## In7N3P3As in Cm, substitutional Si on the In site (site 1 of 7), 14.3% Si
r²SCAN+SOC results
density of states within about 0.4 eV of the Fermi level: 0.159 states/eV per atom

## ZrNbSi2As2 in P4mm, Hf substituting for Zr, 1 in 4
PBEsol results
density of states within about 0.4 eV of the Fermi level: 0.272 states/eV per atom

## WAl3 in Pmm2
mBEEF results
density of states within about 0.4 eV of the Fermi level: 0.321 states/eV per atom

## SrPd2Bi in R-3m, neutral Sr vacancy, 32-atom cell
HSE06 results
density of states within about 0.4 eV of the Fermi level: 0.401 states/eV per atom

## ZrTe3 in P2_1/m
r²SCAN+rVV10 results
density of states within about 0.4 eV of the Fermi level: 0.273 states/eV per atom

## MnTe2 in Cmcm, neutral Te-on-Mn antisite defect, 24-atom cell
LDA results
density of states within about 0.4 eV of the Fermi level: 0.441 states/eV per atom
spin polarisation near the Fermi level: 5.31 %
net spin moment of the cell: 3.22 μB
largest spin moment on one atom: 3.127 μB

## Ta2WMoC4 in P3m1, substitutional Nb on the Ta site (site 1 of 2), 1 in 8
vdW-DF3-opt2 results
density of states within about 0.4 eV of the Fermi level: 0.494 states/eV per atom

## Ta5Nb2MoC8 in C2/m, Zr substituting for Nb, 1 in 4
HSE06 results
density of states within about 0.4 eV of the Fermi level: 0.272 states/eV per atom

## TiAgAl2 in I-4m2
HSE06 results
density of states within about 0.4 eV of the Fermi level: 0.615 states/eV per atom

## Ga3Al2N2Sb3 in Cm
LDA results
density of states within about 0.4 eV of the Fermi level: 0.149 states/eV per atom

## TaPt in P4/nmm
r²SCAN+SOC results
density of states within about 0.4 eV of the Fermi level: 0.458 states/eV per atom

## Zr8Sn2C4SbAs in Imm2
WC results
density of states within about 0.4 eV of the Fermi level: 0.416 states/eV per atom

## Pd9Te16N2 in C2/m, close pair
HSE06 results
density of states within about 0.4 eV of the Fermi level: 0.376 states/eV per atom

## TaSn3S8 in C2/m
r²SCAN results
density of states within about 0.4 eV of the Fermi level: 0.171 states/eV per atom

## Ba2TiMoO6 in I4/mmm, substitutional S on the O site, 1 in 18
optB88-vdW results
density of states within about 0.4 eV of the Fermi level: 0.358 states/eV per atom

## PdAg5 in Cmmm, Au substituting for Pd, 1 in 6
PBEsol results
remark: doubtful
density of states within about 0.4 eV of the Fermi level: 0.278 states/eV per atom